CNGS (calcium niobium gallium silicate)
functional: r2SCAN
maximum e33 over all directions: 0.21 C m⁻²
highest longitudinal piezoelectric charge constant d: 2.6 pC/N
maximum shear piezoelectric coefficient d: 35.7 pC/N
hydrostatic d coefficient magnitude: 0.0 pC/N
maximum longitudinal piezoelectric voltage coefficient: 11.9 mV m/N
maximum piezoelectric coupling k² for the thickness mode: 0.2 %

cubic caesium perchlorate
functional: r2SCAN
maximum e33 over all directions: 0.04 C m⁻²
highest longitudinal piezoelectric charge constant d: 4.0 pC/N
maximum shear piezoelectric coefficient d: 6.9 pC/N
hydrostatic d coefficient magnitude: 0.0 pC/N
maximum longitudinal piezoelectric voltage coefficient: 97.0 mV m/N
maximum piezoelectric coupling k² for the thickness mode: 0.2 %

chromium(VI) oxide (Ama2, #40)
functional: r²SCAN+rVV10 and r²SCAN
maximum e33 over all directions: 0.24 C m⁻²
hydrostatic d coefficient magnitude: 0.7 pC/N
maximum piezoelectric coupling k² for the thickness mode: 5.1 %
maximum effective transverse piezoelectric stress constant of a clamped thin film: 0.31 C m⁻²

Cu3TeS3Cl (R3m)
functional: r2SCAN
maximum e33 over all directions: 0.18 C m⁻²
highest longitudinal piezoelectric charge constant d: 5.6 pC/N
maximum shear piezoelectric coefficient d: 13.5 pC/N
hydrostatic d coefficient magnitude: 1.2 pC/N
maximum longitudinal piezoelectric voltage coefficient: 55.6 mV m/N
maximum piezoelectric coupling k² for the thickness mode: 0.4 %

GaPO4 (C2221)
functional: r2SCAN
maximum e33 over all directions: 0.27 C m⁻²
highest longitudinal piezoelectric charge constant d: 3.4 pC/N
maximum shear piezoelectric coefficient d: 7.3 pC/N
hydrostatic d coefficient magnitude: 0.0 pC/N
maximum longitudinal piezoelectric voltage coefficient: 78.1 mV m/N
maximum piezoelectric coupling k² for the thickness mode: 2.8 %

ordered Hg0.5Zn0.5S (Pmn21, #31)
functional: r2SCAN
maximum e33 over all directions: 0.47 C m⁻²
highest longitudinal piezoelectric charge constant d: 7.0 pC/N
maximum shear piezoelectric coefficient d: 15.8 pC/N
hydrostatic d coefficient magnitude: 0.4 pC/N
maximum longitudinal piezoelectric voltage coefficient: 55.1 mV m/N
maximum piezoelectric coupling k² for the thickness mode: 1.6 %

Sr2(NO3)(OH)3 (P-62m, #189)
functional: r2SCAN
maximum e33 over all directions: 0.24 C m⁻²
highest longitudinal piezoelectric charge constant d: 5.4 pC/N
maximum shear piezoelectric coefficient d: 10.8 pC/N
hydrostatic d coefficient magnitude: 0.0 pC/N
maximum longitudinal piezoelectric voltage coefficient: 75.2 mV m/N
maximum piezoelectric coupling k² for the thickness mode: 0.9 %

barium sulphite (Pm, #6)
functional: r2SCAN
maximum e33 over all directions: 0.29 C m⁻²
maximum piezoelectric coupling k² for the thickness mode: 1.6 %

Nb2Rh2GaSb (I-42d)
functional: r2SCAN
maximum e33 over all directions: 0.53 C m⁻²
highest longitudinal piezoelectric charge constant d: 3.3 pC/N
maximum shear piezoelectric coefficient d: 6.0 pC/N
hydrostatic d coefficient magnitude: 0.0 pC/N
maximum longitudinal piezoelectric voltage coefficient: 11.8 mV m/N
maximum piezoelectric coupling k² for the thickness mode: 0.4 %

HgBeTe2 (Cm, #8)
functional: r²SCAN+rVV10 and r²SCAN
maximum e33 over all directions: 0.17 C m⁻²
highest longitudinal piezoelectric charge constant d: 3.0 pC/N
maximum shear piezoelectric coefficient d: 4.3 pC/N
hydrostatic d coefficient magnitude: 0.8 pC/N
maximum longitudinal piezoelectric voltage coefficient: 23.2 mV m/N
maximum piezoelectric coupling k² for the thickness mode: 0.2 %

BaB5O7F3 (Cmc21, #36)
functional: r2SCAN
maximum e33 over all directions: 0.32 C m⁻²
maximum shear piezoelectric coefficient d: 8.8 pC/N
maximum longitudinal piezoelectric voltage coefficient: 159 mV m/N
maximum effective transverse piezoelectric stress constant of a clamped thin film: 0.24 C m⁻²
max. energy harvesting FoM: 1.2 GPa

Cu2ZnSiTeS3 (Cm, #8)
functional: r2SCAN
maximum e33 over all directions: 0.14 C m⁻²
highest longitudinal piezoelectric charge constant d: 1.8 pC/N
maximum shear piezoelectric coefficient d: 2.4 pC/N
hydrostatic d coefficient magnitude: 0.6 pC/N
maximum longitudinal piezoelectric voltage coefficient: 21.0 mV m/N
maximum piezoelectric coupling k² for the thickness mode: 0.2 %

BaAg2GeSe4 (I222, #23)
functional: r²SCAN+rVV10 and r²SCAN
maximum e33 over all directions: 0.07 C m⁻²
highest longitudinal piezoelectric charge constant d: 1.8 pC/N
maximum shear piezoelectric coefficient d: 8.1 pC/N
hydrostatic d coefficient magnitude: 0.0 pC/N
maximum longitudinal piezoelectric voltage coefficient: 17.1 mV m/N
maximum piezoelectric coupling k² for the thickness mode: 0.1 %

rhombohedral barium titanium oxide
functional: r2SCAN
maximum e33 over all directions: 5.96 C m⁻²
highest longitudinal piezoelectric charge constant d: 164 pC/N
maximum shear piezoelectric coefficient d: 330 pC/N
hydrostatic d coefficient magnitude: 23.6 pC/N
maximum longitudinal piezoelectric voltage coefficient: 122 mV m/N
maximum piezoelectric coupling k² for the thickness mode: 44.4 %

Cd2SnSiP4 (I-4, #82)
functional: r2SCAN
maximum e33 over all directions: 0.13 C m⁻²
highest longitudinal piezoelectric charge constant d: 1.3 pC/N
maximum shear piezoelectric coefficient d: 3.4 pC/N
hydrostatic d coefficient magnitude: 0.0 pC/N
maximum longitudinal piezoelectric voltage coefficient: 11.6 mV m/N
maximum piezoelectric coupling k² for the thickness mode: 0.1 %

ordered Mg0.25Cd0.75Se (P-43m, #215)
functional: r²SCAN+rVV10 and r²SCAN
maximum e33 over all directions: 0.26 C m⁻²
highest longitudinal piezoelectric charge constant d: 5.9 pC/N
maximum shear piezoelectric coefficient d: 10.2 pC/N
hydrostatic d coefficient magnitude: 0.0 pC/N
maximum longitudinal piezoelectric voltage coefficient: 73.0 mV m/N
maximum piezoelectric coupling k² for the thickness mode: 1.1 %

Ba2ZnGe2OS6 (P-421m, #113)
functional: r2SCAN
maximum e33 over all directions: 0.16 C m⁻²
highest longitudinal piezoelectric charge constant d: 3.9 pC/N
maximum shear piezoelectric coefficient d: 8.3 pC/N
hydrostatic d coefficient magnitude: 0.0 pC/N
maximum longitudinal piezoelectric voltage coefficient: 51.3 mV m/N
maximum piezoelectric coupling k² for the thickness mode: 0.4 %

BiAsTeSe2 (R3m, #160)
functional: r²SCAN+rVV10 and r²SCAN
maximum e33 over all directions: 0.93 C m⁻²
highest longitudinal piezoelectric charge constant d: 30.5 pC/N
maximum shear piezoelectric coefficient d: 38.7 pC/N
hydrostatic d coefficient magnitude: 22.7 pC/N
maximum longitudinal piezoelectric voltage coefficient: 143 mV m/N
maximum piezoelectric coupling k² for the thickness mode: 11.6 %

SrSe3 (P-421m, #113)
functional: r²SCAN+rVV10 and r²SCAN
maximum e33 over all directions: 0.25 C m⁻²
highest longitudinal piezoelectric charge constant d: 4.6 pC/N
maximum shear piezoelectric coefficient d: 9.6 pC/N
hydrostatic d coefficient magnitude: 0.0 pC/N
maximum longitudinal piezoelectric voltage coefficient: 31.6 mV m/N
maximum piezoelectric coupling k² for the thickness mode: 0.5 %

InNbTeO5(TeO3) (Pca21)
functional: r2SCAN
maximum e33 over all directions: 2.75 C m⁻²
hydrostatic d coefficient magnitude: 5.0 pC/N
maximum longitudinal piezoelectric voltage coefficient: 56.7 mV m/N
maximum piezoelectric coupling k² for the thickness mode: 10.3 %

SnGeSiO6 (P312, #149)
functional: r2SCAN
maximum e33 over all directions: 0.13 C m⁻²
highest longitudinal piezoelectric charge constant d: 0.5 pC/N
maximum shear piezoelectric coefficient d: 1.1 pC/N
hydrostatic d coefficient magnitude: 0.0 pC/N
maximum longitudinal piezoelectric voltage coefficient: 4.8 mV m/N
maximum piezoelectric coupling k² for the thickness mode: 0.0 %

CuSc5Se8 (F-43m, #216)
functional: r2SCAN
maximum e33 over all directions: 0.04 C m⁻²
highest longitudinal piezoelectric charge constant d: 0.7 pC/N
maximum shear piezoelectric coefficient d: 1.1 pC/N
hydrostatic d coefficient magnitude: 0.0 pC/N
maximum longitudinal piezoelectric voltage coefficient: 4.9 mV m/N
maximum piezoelectric coupling k² for the thickness mode: 0.0 %

ZnIn2Te4 (P-42m)
functional: r²SCAN+rVV10 and r²SCAN
maximum e33 over all directions: 0.18 C m⁻²
highest longitudinal piezoelectric charge constant d: 3.5 pC/N
maximum shear piezoelectric coefficient d: 7.0 pC/N
hydrostatic d coefficient magnitude: 0.0 pC/N
maximum longitudinal piezoelectric voltage coefficient: 33.3 mV m/N
maximum piezoelectric coupling k² for the thickness mode: 0.4 %

manganese silicon nitride (Pna21, #33)
functional: r²SCAN and HSE06
maximum e33 over all directions: 0.69 C m⁻²
highest longitudinal piezoelectric charge constant d: 3.2 pC/N
maximum shear piezoelectric coefficient d: 4.9 pC/N
hydrostatic d coefficient magnitude: 0.7 pC/N
maximum longitudinal piezoelectric voltage coefficient: 32.9 mV m/N
maximum piezoelectric coupling k² for the thickness mode: 1.4 %